DFT results

Calculations on the (100) facet of MoRu2Ni in No. 44 (5.4 Å thin film) with HSE06 yield a computed Eg of 0.00 eV.

Calculations on a Si_N center (site 2 of 4) in ordered In0.75Ga0.25N in No. 156 (substitution level 1/16) with r2SCAN yield a unit-cell edge length a of 3.483 Å, a lattice constant c of 11.54 Å, a mean dopant-site bond length (CN = 4) of 2.433 Å and a relative variation of the volume per atom of 3.852 %.

Calculations on ordered Sr0.5Ca0.5Te2 in No. 125 with HSE06 yield a computed Eg of 0.78 eV.

Calculations on La3Ti4O12 in No. 38 with OFR2 yield a DOS near EF (about ±0.4 eV) of 0.251 states/eV per atom.

With SevenNet-l3i5 (machine-learned potential), we obtain for Ti2Ta5 in No. 139 (remark: without LO-TO splitting) a highest Γ-point phonon frequency of 189 cm⁻¹.

Calculations on CaYAsS in R3m with TASK (remark: doubtful) yield a me* of 0.33 m_e.

With vdW-DF3-opt2, we obtain for a Cd_Sn center in Cu5Sn in No. 216 (substitution level 1/4) (remark: doubtful: it includes the strain energy of another functional's geometry) a ΔE_sub of 0.10 eV.

With r2SCAN, we obtain for FrRbK2Br2Cl2 in No. 10 a bulk modulus B0 of 15 GPa.